formula, space group, case, functional, remark, result
ZrN, "Fm-3m, no. 225", anion-plane coherent twin interface on (111), DFT-r2SCAN, rough, "excess volume per unit fault area, ΔV/A 0.18 Å"
Ge, "Fd-3m, no. 227", "intrinsic stacking fault (ISF) on (111), at a hole carrier density nh of 2×10^20 cm^-3", DFT-r2SCAN, -, "excess volume per unit fault area, ΔV/A 0.055 Å"
Re, "P63/mmc, no. 194", "I2-type BSF on (0001), ε⊥ = −3% (tension positive), energies as enthalpies at the resulting constant normal stress", DFT-r2SCAN, rough, "excess volume per unit fault area, ΔV/A 0.01 Å"
BN, P63mc, I2 stacking fault on (0001), DFT-r2SCAN, -, "excess volume per unit fault area, ΔV/A -0.038 Å; change in electron potential energy across the fault in the direction of the cation face -0.080 eV"